Q: What does CCSD(T)//ωB97X-D3(BJ) give for gaseous Si(OH)(OMe)2 (name: hydroxodimethoxosilicon) (remark: not checked against measurements)?
A: The vertical IP is 7.79 eV, the adiabatic ionization potential is 6.23 eV, the vertical EA is 0.61 eV, the adiabatic electron affinity is 1.43 eV and the first VDE of the corresponding monoanion is 2.44 eV.

Q: What does harmonic transition-state theory on RPBE//rev-vdW-DF2 give for the reaction Ti(N(CH3)2)3(Cp)* → Ti(N(CH3)2)3* + (Cp)* on Si-terminated TiSi(210) (axes b < c < a) (remark: the reactant is unbound in this method, so this means little)?
A: The log10(k1/s⁻¹), forward step, T = 200 °C is -0.8, the log10(k1/s⁻¹), forward step, T = 300 °C is 1.6 and the log10(k1/s⁻¹), forward step, T = 400 °C is 3.2.

Q: What does r2SCAN+rVV10 give for the reaction Hf(NMe2)4 → C8H23HfN4* + H* (by C-H scission; Hf(NMe2)4 = tetrakis(dimethylamido)hafnium) at a full inhibitor layer of benzaldehyde (bound by benzaldehyde → C7H5O* + ½ H2; 2.5 per nm²) on bare Ru(0001) surface (1.57 nm² of surface per supercell) (remark: the inhibitors move aside, over an unknown barrier)?
A: The reacting C···H separation at the transition state is 1.53 angstrom, the reacting H···Ru separation at the transition state is 1.78 angstrom and the reacting C···Ru separation at the transition state is 3.22 angstrom.

Q: What does r2SCAN give for LuNiGa [Pnma] (r2SCAN structure, axes b < a < c)?
A: The average Fermi velocity is 4.36 ×10⁵ m/s.

Task: estimate the DD-r2SCAN result for a tin substitutional on hafnium in zircon-type HfSiO₄ (lowest-energy structure taken separately for each charge) (remark: not checked against measurements).
Answer: lowest principal value of the force dipole tensor at defect charge q = 0 (positive when it dilates the crystal) -3.6 eV, middle principal value of the elastic dipole tensor Pij at q = 0 (positive = expands the crystal) -3.6 eV and largest principal value of the elastic dipole tensor in charge state 0 (positive for lattice expansion) -0.1 eV

Task: estimate the LAK ΔSCF on r2SCAN geometries result for an O atom (bonded to 3 Hf at 2.07 to 2.21 Å; 4.2 Å into the amorphous HfO2 from the electrode's outer plane) in a stack of TaN(001)/a-HfO₂/TaN(001) MIM structure (remark: atoms' shifts narrowly missed their lab check; one small model of the interface; the oxide's binding energies are probably too high).
Answer: oxygen 1s photoelectron binding energy Eb below the Fermi level, calibrated to one experimental reference line 531.56 eV

Q: What does PBEsol on HSE06 geometries give for a divacancy (V2) in α-Ge (at the measured lattice, charge -3, spin 1/2, about C1 symmetry, nucleus: Ge with 3 Ge at 2.50 to 2.52 Å, 5.36 Å from the atom with the most spin) (remark: probably depends on the cell's size; sensitive to the k-mesh)?
A: The spin-up minus spin-down electron count in the atom's Voronoi cell is 0.031 electrons.

Q: What does LAK on r2SCAN geometries give for an O atom (bonded to 2 In and 2 Zn; 2.89 Å from the defect) at interstitial H (charge -1; as a hydroxyl; nearest metals Zn at 2.4 Å, Zn at 2.5 Å, In at 2.7 Å, Zn at 2.9 Å and Zn at 3.3 Å) in amorphous In-Ga-Zn-O (In:Ga:Zn = 5:1:6) (remark: such values missed their lab check; a learned potential made the glass; it may ionize in a larger cell; metals trap two of the electrons, and in HSE06 such forms are almost never as stable as charge +1; the sign means little, as η is near 1)?
A: The ¹⁷O C_Q is -1.66 MHz.

Q: What does r2SCAN-D4//ωB97X-D3(BJ) give for gaseous WCl5(OMe2)⁻ (triplet, anion of: pentachloro(dimethyl ether)tungsten) (remark: the singlet is spin-contaminated, so the true gap is probably about twice this)?
A: The E(singlet) − E(triplet) is 0.33 eV.

Q: What does LAK give for B19 MoRh [#51] (r2SCAN-optimized geometry with lattice parameters b < a < c) (remark: the lattice has imaginary phonons at 295 K in one or more functionals)?
A: The areal ballistic conductance for transport normal to the (001) plane is 0.993 ×10¹⁵ S/m², the areal ballistic conductance for transport normal to the (100) plane is 1.07 ×10¹⁵ S/m², the areal ballistic conductance for transport normal to the (010) plane is 1.29 ×10¹⁵ S/m², the areal ballistic conductance for transport normal to the (110) plane is 1.30 ×10¹⁵ S/m², the areal ballistic conductance for transport normal to the (101) plane is 1.11 ×10¹⁵ S/m² and the areal ballistic conductance for transport normal to the (011) plane is 1.26 ×10¹⁵ S/m².

Q: What does r2SCAN+rVV10 give for a vacuum-separated ZrO₂ (1̄01) slab containing 8 cation layers and constructed from the monoclinic structure (space group P21/c) (35 Å² surface cell, 1 NH₃ added to each of the top and bottom faces) (remark: not checked against measurements)?
A: The mean nearest-neighbor cation–anion distance in cation layer 1 from the surface (two-face average) is 2.125 angstrom, the mean nearest-neighbor cation–anion distance in cation layer 2 from the surface (two-face average) is 2.142 angstrom, the mean nearest-neighbor cation–anion distance in cation layer 3 from the surface (two-face average) is 2.146 angstrom and the mean nearest-neighbor cation–anion distance in cation layer 4 from the surface (two-face average) is 2.144 angstrom.

Task: estimate the r2SCAN+rVV10//rev-vdW-DF2 result for the reaction CCCC* → 2 C2* on Al/Co-terminated CoAl(110) (remark: the same calculation in rev-vdW-DF2 missed its lab check; the energy of spin polarization is rev-vdW-DF2's; the slab's lower magnetic state isn't used).
Answer: activation energy (Ea) relative to the adsorbed reactant state 1.90 eV

Q: What does HSE06 give for silicon at an interstitial site in cubic AlP (remark: a lower state may be missing; the guest may have taken a host atom's site; this method missed its lab check)?
A: The q_max (stable charge states) is 4 e.

Q: What does r2SCAN+rVV10 give for the reaction O-H* + GaMe3 → O-GaMe2* + CH4 (first ligand exchange) on rutile SnO₂(110), hydroxylated with 4.7 terminal OH/nm² and 4.7 bridging OH/nm² (slab model with a 1.29 nm² lateral cell) (remark: sensitive to the slab's thickness)?
A: The r(Ga-O), bond formed, in the product geometry is 1.95 angstrom.

Task: estimate the r2SCAN molecular dynamics result for the recoil ejection of SiF from the surface of bare buckled-dimer Si(100)-p(2×2) + F (1.7 nm⁻²) (one run with SiF recoiling as a unit at an initial 8.285 eV along the outward normal, bound to the surface by 3 Si–Si bonds, its Si starting 1.51 Å below the uppermost atom, 1.18 nm² supercell at 0 K).
Answer: potential energy gain after 9.08 fs 0.97 eV, potential energy gain after 19.01 fs 2.86 eV, potential energy gain after 30.87 fs 4.33 eV, potential energy gain after 45.36 fs 5.01 eV, potential energy gain after 61.03 fs 5.48 eV and potential energy gain after 80.77 fs 5.96 eV

Q: What does r2SCAN on HSE06 geometries give for a copper substitutional on titanium in tetragonal SrTiO₃ [#140] (charge -2, spin 1/2, about C1 symmetry, nucleus: Ti with 6 O at 1.86 to 2.06 Å, 3.84 Å from the atom with the most spin, mean of 2 alike) (remark: not checked against measurements; some of the distortion may be the host's own)?
A: The nuclear quadrupole coupling constant CQ of ⁴⁷Ti is 7.03 MHz.

Task: estimate the r2SCAN + Boltzmann transport with a constant mean free path result for CuAuSn [#139] (at the r2SCAN equilibrium geometry) (remark: this method missed its lab check; the bands' parts of the mean Hall coefficient nearly cancel, so unequal scattering could change even its sign).
Answer: 295 K Hall concentration (unsigned, from the mean Hall coefficient) 13.1 ×10²² cm⁻³ and carrier Hall mobility normalised to a mean free path of 1 nm at 295 K 0.437 cm2/V·s

Task: estimate the PBEsol result for amorphous ZrSi (melt-quenched) (remark: a learned potential made the glass).
Answer: mass density ρ 5.51 g/cc and volume change from the Cmcm crystal with as many atoms (uncertain by 0.5 points or more) 4.1 %

Task: estimate the ωB97X-D3(BJ) result for gaseous MnF (name: manganese monofluoride).
Answer: zero point energy (ZPE) 0.038 eV and harmonic vibrational frequency 614 1/cm

Q: What does ωB97M-V//r2SCAN+rVV10 give for the reaction O-H* + PCl3 → O-PCl2* + HCl on a-Al₂O₃ with an OH site density of 7.2 sites/nm² (1.11 nm² of surface per supercell) (remark: r2SCAN+rVV10 missed its lab check on barriers; a lower path may exist; one patch of a glass that a learned potential made; other bonds change too; the slab has a lower form)?
A: The transition-state energy relative to the separated reactants is 0.12 eV.

Q: What does r2SCAN give for wz-GaN with a cation-site In concentration of 16.7% ((0001) thin film under +3% biaxial strain, one quasirandom Ga₄₀In₈N₄₈ supercell, monodomain state) (remark: the same calculation in r2SCAN+rVV10 missed its lab check)?
A: The effective thin-film piezoelectric coefficient d33,f (substrate-clamped, along the surface normal) is 4.07 pm/V.

Task: estimate the ωB97X-D3(BJ) result for gaseous NFBr2⁺ (doublet, cation of: dibromofluoroamine).
Answer: q_Hirshfeld(N) 0.09 e, q_Hirshfeld(F) 0.09 e, Hirshfeld charge per Br atom 0.41 e, unpaired spin population on nitrogen from Hirshfeld analysis 0.53, unpaired spin population on fluorine from Hirshfeld analysis 0.10 and unpaired spin population on each bromine from Hirshfeld analysis 0.19

Q: What does PBEsol ΔSCF on r2SCAN geometries give for an O atom (bonded to 3 Zr at 2.08 to 2.24 Å and 1 La at 2.34 Å; bonded to the added La; 4.6 Å into the monoclinic ZrO2(010) from the electrode's outer plane) at La on Zr's site (2.8 Å into the monoclinic ZrO2(010) from the electrode's outer plane) in a stack of TiN(001)/m-ZrO₂(010)/TiN(001) stack with 5.5 extra O atoms per nm² (remark: atoms' shifts narrowly missed their lab check; one small model of the interface; includes a wider rearrangement of the stack; the oxide's binding energies are probably too high)?
A: The oxygen 1s photoelectron binding energy Eb below the Fermi level, calibrated to one experimental reference line is 530.62 eV.

Q: What does rev-vdW-DF2 give for an AbA BaB-stacked van der Waals heterostructure of monolayer WSSe (S-W-Se, S side down) on monolayer WSe₂ (stacking order: bottom → top, anions: uppercase, in-plane lattices: strained to match) (remark: not checked against measurements; sensitive to the choice of valence shells)?
A: The d_int (distance between the layers' facing atomic planes) is 3.107 angstrom.

Q: What does HSE06-D3(BJ)//r2SCAN+rVV10 with a ωB97M-V cluster correction give for the etch step (*N)2(*NH)SiH + H2O(g) → (*N)2(*NH)Si(OH) + H2(g) (H2O replacing H) on β-Si3N4(0001) with 6.0 NH2 and 6.0 NH per nm² (1.50 nm² cell) (remark: not checked against measurements)?
A: The adsorption energy of the pre-reaction complex (negative if exothermic) is -0.56 eV, the ΔE (separated reactants → separated products) is -1.29 eV, the reaction energy from separated reactants to adsorbed products is -1.37 eV and the E_des of the gaseous product is 0.08 eV.

Task: estimate the HSE06 on r2SCAN geometries result for a Zn atom (bonded to 4 O; 2.01 Å from the defect) at an O vacancy (charge +2; the missing O was bonded to 1 In, 1 Ga and 1 Zn; nearest metals In at 1.9 Å, Zn at 2.0 Å, Ga at 2.5 Å, Ga at 3.1 Å and Ga at 3.3 Å) in amorphous phase of InGaZnO₄ (270 K/ps quench) (remark: such values missed their lab check; a learned potential made the glass).
Answer: ⁶⁷Zn NMR quadrupolar coupling parameter C_Q -23.4 MHz

Q: What does PW6B95-D3(BJ)//ωB97X-D3(BJ) give for the reactant complex of the gas-phase abstraction Ru(C2H5)Cp(CO)2 + H → Ru(CH3CH)Cp(CO)2 + H2 (doublet) (remark: not checked against measurements)?
A: The H − H(separated reactants) at 298 K is -1.0 kJ mol⁻¹.

Q: What does r2SCAN on r2SCAN+rVV10 geometries give for the reaction Si-O + H2O → Si-OH + H-O of one molecule with one Si-O bond in amorphous SiO_x (x = 1.75) in a supercell of composition Si₄₀O₇₀ (attack on Si bonded to 4 O, cleaving one typical 1.63 Å bond to O that bridges 2 Si at 139°) (remark: not checked against measurements; the glass is a bond-switching model)?
A: The reactant complex energy with respect to the isolated molecule and the empty glass is -0.42 eV.

Q: What does rev-vdW-DF2//r2SCAN+rVV10 give for the reaction MoCl5 → MoCl4* + Cl* at a full inhibitor layer of trimethoxy(phenyl)silane (bound by SiPh(OMe)3 → SiC9H13O3* + ½ H2; 1.3 per nm²) on bare Mo(110) surface (1.54 nm² of surface per supercell) (remark: not checked against measurements; other bonds change too)?
A: The reaction energy to the adsorbed products, relative to the separated reactants is -5.89 eV.

Task: estimate the r2SCAN result for substitutional V on the Nb site at the maximum of the generalized stacking fault energy (GSFE) curve for 1/2[11̄1] slip on the (110) plane in Nb [#229].
Answer: net atomic charge of V from Bader analysis, site nearest the fault plane 0.16 e, nearest-neighbor distance of V on the site nearest the fault plane 2.757 angstrom, vanadium Bader net charge away from the fault (bulk-like site) 0.24 e, dNN(V) far from the fault 2.83 angstrom and relaxation volume Ω_rel in the bulk-like region distant from the fault -3.3 Å3

Q: What does HSE06-D3(BJ)//r2SCAN+rVV10 give for the reaction Cl* + H* → HCl(g) (recombinative desorption) at neighbouring atoms of two dimers in one row (Si-Cl and Si-H) on otherwise clean Si(001)-2×1, with one As atom as the first atom's partner in its dimer (2.36 nm² cell) (remark: r2SCAN+rVV10 missed its lab check on barriers; the saddle may be that of another motion)?
A: The forward activation energy is 2.98 eV.

Q: What does ωB97M-V/SMD//B3LYP-D4 with 12 explicit outer waters give for the reaction [Cu(H₂O)₆]²⁺ + C₂H₃N ⇌ [Cu(C₂H₃N)(H₂O)₄]²⁺ + 2 H₂O in aqueous solution (ligand, in any protonation state: acetonitrile) (remark: this method missed its lab check; the method's mean absolute error on like measurements is 1.8 log units)?
A: The common logarithm of the equilibrium binding constant at 25 °C is 2.0 and the ΔrG⦵(25 °C) is -11.7 kJ mol⁻¹.